| Compound | Space group | Functional | Mean electron mass [m_e] |
|---|---|---|---|
| RbKSiSe3 | C2/m, #12 | r²SCAN+rVV10 | 0.82 |
| GeSb4S7 | P-3m1 | r²SCAN+rVV10 | 0.29 |
| ZnCo3O7 | R-3, #148 | r²SCAN+U | 5.70 |
| Sr2ZnO2BrCl | I4mm, #107 | r2SCAN meta-GGA | 0.40 |
| double perovskite Cs2NaDyCl6 | - | r²SCAN+rVV10 | 1.50 |
| Cs2PbCuF6 | Fm-3m, #225 | r2SCAN meta-GGA | 1.60 |
| RbIO3 | Pmn21, #31 | r2SCAN meta-GGA | 0.56 |
| Nb3SIBr6 | P3m1 | r²SCAN+rVV10 | 3.40 |
| C24H18BrCo2KO8 | P-1, #2 | r²SCAN+rVV10 | 2.40 |
| Ba2CdB6O12 | R-3 | r2SCAN meta-GGA | 0.57 |
| BiMnO3 | Pnma | r²SCAN+U | 1.70 |
| Hf3Pt4Bi4 | I-42m, #121 | r2SCAN meta-GGA | 0.24 |
| BiCuO(AsO4) | P-1 | r2SCAN meta-GGA | 8.10 |
| ZrGeMoO6 | P42nm, #102 | r²SCAN+U | 6.60 |
| Ag2Ni3Cl8 | C2/m, #12 | r²SCAN+U | 4.40 |
| CdTiO3 | Pmc21, #26 | r2SCAN meta-GGA | 1.30 |